First-principles data

Cu₂ZnGeSe₄ (101) [I4̄2m]/MgPSe₃ (0001) [R3̄] by r²SCAN+rVV10 => ideal work of separation (W_sep) 0.20 J m-2, shortest interatomic distance across the interface 3.38 angstrom, potential step due to the interface dipole 0.08 eV
SrN₆ (011) [Fddd]/PrSF (001) [P4/nmm] by r²SCAN+rVV10 => ideal work of separation (W_sep) 0.45 J m-2, shortest interatomic distance across the interface 2.62 angstrom, potential step due to the interface dipole -0.34 eV
Ir (111) in contact with Ti-terminated PbTiO₃ (100) (tetragonal perovskite type) by r²SCAN+rVV10 with HSE06 band edges => n-type Schottky barrier height 0.96 eV
a-Ca₀.₆La₀.₄O₁.₂ in contact with Si by DFT (r2SCAN) (remark: a learned potential made the glass; this method failed its lab check) => gate insulator density ρ_ins 4.189 g/cm3, high-frequency dielectric constant of the insulator 3.529
WSi₂ (001) [I4/mmm] on top of Lu₂Ti₂O₇ (100) [Fd3̄m] by r²SCAN+rVV10 with HSE06 band edges (remark: this method failed a lab check: a barrier's change between two metals on one substrate) => n-type Schottky barrier height 0.61 eV, p-type Schottky barrier height 3.66 eV
I4/mcm Fe2B(101) on P21/c HfO2(10-1) by r²SCAN+rVV10 (remark: this method failed a lab check: work of separation) => ideal work of separation (W_sep) 1.81 J m-2
SbI₃ (0001) [R3̄] deposited on GeSb₂Te₄ (0001) [R3̄m] by r²SCAN+rVV10 with HSE06 band edges => valence band step from the substrate to the film -1.66 eV
In0.1875Ga0.8125As0.75P0.25/AlAs on In0.5Al0.5P(001) by HSE06+SOC => conduction band step from the first layer to the second layer 0.193 eV, valence band step from the second layer to the first layer 0.491 eV, calculated band gap of the first layer 1.295 eV, calculated band gap of the second layer 1.979 eV